Computed values

Crystal	Case	Theory	Remark	net Ru GPC at 400 °C [atoms/nm²]
thermal ALD of Ru on Ru(0001) from Ru(CH2CHCHCH2)(CO)3, then HCHO	doses: 10 Pa for 2 s then 100 Pa for 10 s, with 5 s purges	a mean-field microkinetic model on RPBE//rev-vdW-DF2 (worse than guessing on published processes)	this model missed its lab check; the precursor already loosens a ligand as it lands; the model has no sink for the precursor's carbon, so any that stays limits growth; no growth of Ru, with solid C favoured; that may be false, as this functional puts deposition too far uphill; not yet steady	0.064